First-principles data

1. Ca2ScAsO6 (space group Fm-3m, no. 225): GGA-PBEsol volume per atom 11 Å3/atom
2. Na2SiAsP (space group Ima2): PET-OMAD-S (machine-learned potential) volume per atom 23 Å3/atom